First-principles data

Compound; Symmetry; Functional; Bulk modulus B [GPa]
Ba3Pt2Sn4 intermetallic; C2/m; r2SCAN; 48
Mg3NiPd2Ga3; P-62m; r2SCAN; 98
potassium gadolinium telluride KGdTe2; R-3m; r2SCAN+rVV10; 31
CrRh4ZnGa2 intermetallic; P4/mmm; r2SCAN; 208
Ca2Cu3 intermetallic; Immm; r2SCAN; 55
lanthanum rhodium gallium antimonide La2Rh4GaSb3; P-4m2; r2SCAN; 125
Mg3Rh2Zn4 intermetallic; C2/m; r2SCAN; 103
YRuZn intermetallic; Imma; r2SCAN; 119
titanium tungsten boride TiWB3; Cmcm; r2SCAN; 305
HfMnCo; Imma; r2SCAN; 139
C20H32Ag2N6O6P2; P-1; r2SCAN+rVV10; 21
zirconium ruthenium antimonide Zr5Ru6Sb; Immm; r2SCAN; 196